metathesis reaction WO2Cl2 + Si2H6 → WH(O)2Cl + SiH3SiH2Cl in the gas phase | transition-state theory with Eckart tunneling on ωB97M-V//ωB97X-D3(BJ) (remark: not checked against measurements) | log10 P_rxn (per collision, T = 100 °C, high-pressure limit) -19.5 | log10 P_rxn (per collision, T = 200 °C, high-pressure limit) -16.5 | log10 P_rxn (per collision, T = 300 °C, high-pressure limit) -14.5 | log10 P_rxn (per collision, T = 400 °C, high-pressure limit) -13.1